Calculated properties

When gamma-Ge3N4 in Fd-3m (+0.75% biaxial strain in the (001) plane) is calculated with PBE+D3(BJ), the average volume per atom is 10.3 A^3/atom.

We ran PBE+D3 on Cd4Hg2SSe5 in P3m1 (remark: doubtful) and found that its Hill shear modulus is 10.89 GPa, its Hill Young's modulus EH is 30.39 GPa, its elastic constant C11 is 63.69 GPa, its elastic constant C12 is 45.14 GPa, its elastic constant C13 is 35.87 GPa and its elastic constant C33 is 76.22 GPa.

We ran MACE-MPA-0+D3(BJ) (machine-learned potential) on ilmenite CdSnO3 in R-3 (+2% biaxial strain in the (10-10) plane) and found that its elastic strain energy is 6.312 meV/atom and its mean in-plane stress σ∥ (positive = tensile) is 3.756 GPa.

We ran MACE-MPA-0 (machine-learned potential) on WTiV2O8 in P2/m and found that its average volume per atom is 11.1 A^3/atom.